{"formula": "the first intermediate in the aqueous cleavage of the Si-O bond of Si(OH)3-OSi(OH)3 (a cluster model of SiO2) by water (helped by NH4⁺)", "case": "3 further explicit waters, etchant at 1 mol/L, associative path; at this point: adduct", "xc": "B3LYP-D4/C-PCM", "length of the Si–O bond to the leaving group [Å]": 1.643}
{"formula": "Si27C18O45H54 supercell representing low-k OSG (SiCOH) with 2 terminal methyls per 3 Si", "case": "one HF molecule, most stable site in a single supercell, center 2.12 Å from the nearest unperturbed host atom, shortest guest–host distance d(H–O) = 1.59 Å, static", "xc": "r2SCAN+rVV10", "remark": "the glass is a bond-switching model", "overall charge on the molecule by Bader partitioning [e]": -0.05, "molecular bond distance d_mol [Å]": 0.962, "max. atomic displ. (host atoms) [Å]": 0.86, "glass strain energy [eV]": 0.08}
{"formula": "isolated neutral Na–Sc diatomic system", "case": "most stable electronic state found within the spin-unrestricted approach", "xc": "scalar-relativistic r2SCAN", "spin-squared expectation value ⟨S²⟩ at 0.125 Å": 2.00, "spin-squared expectation value ⟨S²⟩ at 0.15 Å": 2.00, "spin-squared expectation value ⟨S²⟩ at 0.2 Å": 0.63, "spin-squared expectation value ⟨S²⟩ at 0.25 Å": 0.00, "spin-squared expectation value ⟨S²⟩ at 0.3 Å": 0.00, "spin-squared expectation value ⟨S²⟩ at 0.35 Å": 0.00}
{"formula": "gaseous CoCl(CO)4", "xc": "ωB97M-V//PBE0-D3(BJ)", "remark": "a ground state's spin is unsure", "triplet energy relative to the singlet state [kJ mol⁻¹]": 15.8}
{"formula": "bare monoclinic HfO2(-111)", "case": "ordered monolayer of the thiol C11H24S (R-SH → RS* + H*, R = undecyl, H* on a surface anion), 2.29 molecules per nm², 1 per cell", "xc": "r2SCAN+rVV10 on rev-vdW-DF2 geometries", "remark": "this kind of calculation missed its lab check; such changes were mostly too negative", "work function change upon coating (vacuum level shift, no band bending) [eV]": -0.77}
{"formula": "Ni segregated at the Σ5 (310)[001] symmetric tilt grain boundary in fcc Rh", "case": "0.91 nm² per solute atom", "xc": "r2SCAN meta-GGA", "remark": "only its sign was checked against measurements", "Rice-Wang change in cleavage work per impurity atom (negative when embrittling), impurity left in place on cleavage [eV]": 0.09, "areal change in separation energy caused by the solute, with no solute rearrangement to other sites on the fracture surface [J/m2]": 0.02}
{"formula": "LuAu2In", "sg": "Fm-3m", "case": "relaxed using the r2SCAN functional", "xc": "r2SCAN with spin–orbit coupling", "Fermi velocity averaged over the Fermi surface [×10⁵ m/s]": 10.1}
{"formula": "unsupported 6-cation-layer ZrO2 (100) slab cleaved from the antipolar Pbca phase", "case": "Miller indices referred to a 10.1 × 5.3 × 5.1 Å cell, 1 HF adsorbed per 27 Å² surface cell on each side", "xc": "HSE06 on r2SCAN+rVV10 geometries", "remark": "this method missed its lab check; sensitive to the arrangement of H; the k-mesh can miss a band edge", "depth of the bulk valence band maximum below the average of the two surface vacuum levels [eV]": 9.14}
{"formula": "4H-carborundum", "case": "Co substitutional on Si, Si_h site, net magnetic moment 0 μB when the charge is +1 and 1 μB when it is 0", "xc": "r2SCAN + one-dimensional multiphonon theory with HSE06 coupling", "remark": "from an extrapolated curve; other routes probably dominate; such values missed their lab check badly, and real capture can be far faster", "electron trapping cross-section at 300 K, direct multiphonon mechanism, trap charge +1 before capture [cm²]": 1.5e-22}
{"formula": "single-layer MoS2 with an amorphous SiO2 overlayer", "case": "S atom (bonded to 3 Mo at 2.39 Å; 2.8 Å from the defect's centre; 1.5 Å into the monolayer MoS2 from the interface) at an O dangling bond (backed by one Si) (charge -1; 0.7 Å into the amorphous SiO2 from the interface) in a stack", "xc": "PBEsol ΔSCF on HSE06+D3(BJ) geometries", "remark": "atoms' shifts narrowly missed their lab check; one small model of the interface", "S 2p binding energy shift with respect to the same atom without the defect [eV]": -0.61, "S 2p initial-state shift referenced to the same atom without the defect [eV]": -0.57, "S 2p chemical shift due to final-state effects, relative to the same atom in the defect-free system [eV]": -0.04}
{"formula": "diamond cubic Si", "sg": "Fd-3m", "case": "B on Si's site next to interstitial Fe, charge 0, spin 3/2, about C3v symmetry, nucleus: Si with 1 B at 2.07 Å and 3 Si at 2.39 Å, 4.33 Å from the atom with the most spin", "xc": "HSE06 hybrid DFT", "Voronoi spin population of the atom [electrons]": 0.012, "integrated s spin density inside the atomic PAW sphere [electrons]": 0.005, "integrated p spin density inside the atomic PAW sphere [electrons]": 0.006}
{"formula": "restructured, hydroxylated h-La2O3(0001) surface bearing OH, after uptake of 5.0 HF molecules per nm²", "case": "reaction HF(g) → HF(surface, split or whole), in-plane supercell area: 1.20 nm2", "xc": "HSE06//r2SCAN+rVV10", "remark": "not checked against measurements; a rebuilt layer, which a real surface needn't reach", "mean differential reaction energy over the range from zero to this coverage [eV]": -1.84, "interval-averaged reaction energy (coverage from 3.3/nm² to the current coverage) [eV]": -1.83}
{"formula": "gas-phase dissociative electron attachment e⁻ + Ru(dmbd)(CO) → Ru(CO)⁻ + dmbd", "case": "dmbd: 2,3-dimethylbutadiene", "xc": "r2SCAN-D4//ωB97X-D3(BJ)", "remark": "not checked against measurements", "thermodynamic threshold energy at 0 K [eV]": 1.55}
{"formula": "V_O defect in amorphous InGaZnO4 generated with a cooling rate of 270 K/ps", "case": "simulation cell of 168 atoms, sample ID 5, Fermi level at the conduction band bottom, energies vs. ½O2", "xc": "DD-PBE0", "remark": "a learned potential made the glass; not checked against measurements; corrected for the glass's own relaxation", "site-minimum formation energy, charge +2 [eV]": 3.38}
{"formula": "amorphous In-Ga mixed oxide with a molar In-to-Ga ratio of 1:1", "case": "Ga atom (bonded to 4 O; 3.99 Å from the defect) at interstitial H (charge +1; as a hydroxyl; nearest metals Ga at 2.4 Å, In at 2.6 Å, Ga at 2.9 Å, In at 3.0 Å and In at 3.2 Å)", "xc": "r2SCAN meta-GGA", "remark": "such values missed their lab check; a learned potential made the glass", "nuclear quadrupole coupling constant C_Q of ⁷¹Ga [MHz]": -18.7, "asymmetry parameter η of the electric field gradient tensor": 0.84}
{"formula": "AlMe3 adsorbed on bare monoclinic WO3(001)", "case": "molecular adsorption, coverage 0.92 nm⁻²", "xc": "r2SCAN+rVV10", "remark": "not checked against measurements; the gap nearly closes, so it's sensitive to the cell and method; counts from the monomer, though the vapour can be largely dimers; at best metastable, as a reacted form is lower in r2SCAN+rVV10", "binding energy to the surface (negative if bound) [eV]": -1.28}
{"formula": "IrAl", "sg": "Pm-3m", "case": "interstitial N diffusion, p(N2) = 1 bar, dilute-solution approximation, compound formation neglected", "xc": "r2SCAN+rVV10 + harmonic transition-state theory on rescaled r2SCAN geometries and vibrations", "remark": "not checked against measurements; the real crystal is probably full of vacancies, unlike this ideal one", "common logarithm of the permeability coefficient in atoms per metre per second at 100 °C": -33.3, "common logarithm of the permeability coefficient in atoms per metre per second at 400 °C": -10.2, "common logarithm of the permeability coefficient in atoms per metre per second at 800 °C": 0.5}
{"formula": "amorphous multicomponent oxide with In, Ga and Zn cations in a mole ratio of 1:1:2", "case": "Zn atom (bonded to 5 O; 3.48 Å from the defect) at an O vacancy (charge +2; the missing O was bonded to 2 In and 2 Zn; nearest metals Zn at 1.7 Å, In at 2.6 Å, Ga at 3.0 Å, Zn at 3.1 Å and Zn at 3.2 Å)", "xc": "r2SCAN meta-GGA", "remark": "such values missed their lab check; a learned potential made the glass; includes a lasting rearrangement of the glass", "⁶⁷Zn NQCC (C_Q) [MHz]": 35.6, "asymmetry parameter η of the electric field gradient tensor": 0.33}
{"formula": "beta-Si3N4", "sg": "P63/m", "case": "B on Si's site next to C on Si's site, in its lowest form at each charge", "xc": "HSE06 hybrid DFT", "remark": "the pair may not be bound; not checked against measurements", "ΔE^f (q = -1, E_F = E_v, hydrostatic, ΔV/V_0 = -1.5%) [meV]": -449, "ΔE^f (q = -1, E_F = E_v, hydrostatic, ΔV/V_0 = +1.5%) [meV]": 430, "formation enthalpy change of the defect in charge state -1 with -2% equibiaxial strain in the (001) plane, Fermi energy at the valence-band edge [meV]": -981, "formation enthalpy change of the defect in charge state -1 with +2% equibiaxial strain in the (001) plane, Fermi energy at the valence-band edge [meV]": 876, "E_form(ε = -1%) − E_form(ε = 0), uniaxial σ ∥ [100], q = -1, E_F = E_V, lowest-energy orientation [meV]": -152, "E_form(ε = +1%) − E_form(ε = 0), uniaxial σ ∥ [100], q = -1, E_F = E_V, lowest-energy orientation [meV]": 123}
{"formula": "calcium-doped Hf0.5Zr0.5O2 in the polar Pca2_1 phase, Ca on 3.12% of cation sites with compensating V_O on 1.56% of O sites", "case": "(001) film, +2% biaxial strain, Zr16Hf15CaO63 SQS cell, homogeneous polarization switching via the tetragonal phase", "xc": "r2SCAN+rVV10", "remark": "this method missed its lab check; the tetragonal structure is no minimum here, so the path may pass by others; real films switch at far lower fields", "theoretical intrinsic coercivity from the steepest slope of the polarization-reversal path, forward [MV/cm]": 10.0, "intrinsic coercive field from max. dE/dP along the path, backward switching [MV/cm]": 8.2}
{"formula": "clean NiSi(010) slab (Miller indices referred to the Pnma cell with b shortest)", "case": "O atom (in OH; bonded to H, and to Si of the surface) of reacted CF3COOH (split into OH (on Si) and C2F3O (on Ni and Si)), at a coverage of 0.89/nm²", "xc": "r2SCAN+rVV10", "remark": "the thin slab distorts; the surface is metastable, as it has a lower form; other products may be lower", "bonded O–H distance [Å]": 0.97, "bond length between adsorbate O and surface Si [Å]": 1.64, "height above the topmost non-hydrogen atom of the adsorbate-free surface [Å]": 1.6}
{"formula": "boron nitride", "sg": "F-43m", "case": "H in an interstitial position, neutral charge state with 1 unpaired electron", "xc": "PBEsol (partly with r2SCAN force constants) + T-matrix and Boltzmann transport", "remark": "the same calculation in r2SCAN missed its lab check; leaves out scattering by the defect's spin or reorientation; from a small supercell, whose images affect the defect strongly", "lattice thermal conductivity (LTC) with 1 × 10^17 defects/cm^3 at T = 300 K [W m-1 K-1]": 868, "lattice thermal conductivity (LTC) with 1 × 10^18 defects/cm^3 at T = 300 K [W m-1 K-1]": 861, "lattice thermal conductivity at 300 K for a defect concentration of 1 × 10¹⁹ cm⁻³ [W m-1 K-1]": 805, "κ_latt(300 K) at a defect concentration of 1×10²⁰ cm⁻³ [W m-1 K-1]": 566, "phonon thermal conductivity at 300 K and a defect density of 1 × 10²¹ cm⁻³ [W m-1 K-1]": 269}
{"formula": "aluminium nitride", "sg": "F-43m", "case": "APB on (112), rigidly shifted along the boundary plane from the ideal structure, averaged over two inequivalent boundaries", "xc": "LDA on r2SCAN geometries", "remark": "not checked against measurements; the two boundaries charge each other, so it depends on their spacing", "fault energy per unit area [mJ/m²]": 6227}
{"formula": "aqueous-phase reaction between HF and GaCl2(SbH2)(H2O) forming GaFCl2(H2O) and SbH3", "case": "undissociated solutes at 1 mol L⁻¹ in pure water, no explicit solvent molecules", "xc": "r2SCAN-D4/SMD//B3LYP-D4", "remark": "checked against only a few measurements; the continuum hydrates HF too weakly", "reaction Gibbs energy Δ_rG at 25 °C [kJ mol⁻¹]": -28.3}
{"formula": "fragmentation of gaseous ZrHCl2⁺ to ZrHCl⁺ and a neutral Cl atom", "xc": "ωB97M-V//ωB97X-D3(BJ)", "remark": "not checked against measurements", "reaction energy for dissociation at 0 K [eV]": 4.69}
{"formula": "Ru(C6H6)(chd) adsorbed on Ru/Si-terminated CsCl-type RuSi(110)", "case": "chd: 1,3-cyclohexadiene", "xc": "detailed balance with unit sticking on r2SCAN+rVV10//rev-vdW-DF2", "remark": "the same calculation in rev-vdW-DF2 missed its lab check on binding energies", "log10 of the rate constant for desorption in s⁻¹ at 200 °C": 7.5, "log10 of the rate constant for desorption in s⁻¹ at 300 °C": 9.2, "log10 of the rate constant for desorption in s⁻¹ at 400 °C": 10.4}
{"formula": "isolated Cu adatom on Ta(110) whose top layer contains Au at a fraction of 1/4", "xc": "r2SCAN+rVV10", "remark": "not checked against measurements; the added element's arrangement is assumed", "activation energy for adatom hopping along the easiest direction [eV]": 0.514, "E_a for exchange with a surface atom [eV]": 0.946}
{"formula": "PH3 on unpassivated GaN(10-10)", "case": "molecular adsorption, coverage 1.01 nm⁻²", "xc": "r2SCAN+rVV10", "remark": "not checked against measurements", "binding energy to the surface (negative if bound) [eV]": -1.05}
{"formula": "α-cristobalite SiO2(101) with 4.9 single silanols per nm²", "case": "band of the bend of OH bonded to Hf and Si (mixed with the bend of OH bonded to Si; motion of the slab's own bonds; 2 modes per cell) at the reacting site after the step Hf-O-H* + SiH3(NiPr2) → Hf-O-SiH3* + HNiPr2 (earlier: HfCl4 binds at O-H and loses Cl as HCl, then H2O replaces the grafted group's Cl with OH, releasing HCl (three times)), 1.6 nm² cell", "xc": "GGA-PBEsol", "remark": "not checked against measurements; the product may have lower forms; rough, from few k-points", "IR intensity per cell summed over both in-plane directions [km/mol]": 350}
{"formula": "cyclo[CH(O)CHCHCHCHCH] adsorbed on Mo(111)", "xc": "rev-vdW-DF2", "shortest adsorbate-to-substrate O–Mo bond distance [Å]": 2.12, "shortest adsorbate-to-substrate C–Mo bond distance [Å]": 2.18, "O–C bond distance in the adsorbate [Å]": 1.46, "longest C–C bond in the adsorbed species [Å]": 1.54}
{"formula": "aqueous conversion of [B(C2H4NO2)(OH)2] (tetrahedral, singlet, ligand bound by 1 amine N and 1 carboxyl O) to [B(C2H5NO2)(OH)3] (tetrahedral, singlet, ligand bound by 1 carboxyl O, protonated at amine N)", "case": "balanced by liquid water; ligand, in any protonation state: glycinate", "xc": "PBE0-D3(BJ)/SMD//B3LYP-D4 with no outer waters", "remark": "not checked against measurements", "ΔG°(25 °C) [kJ mol⁻¹]": 28.4}
{"formula": "appearance of F⁺ from gaseous CH2FCHF under electron impact (co-products: C2H3F + 2 e⁻)", "case": "parent molecule: 1,2-difluoroethyl radical", "xc": "CCSD(T)//ωB97X-D3(BJ)", "remark": "not checked against measurements", "thermodynamic threshold energy at 0 K [eV]": 19.21}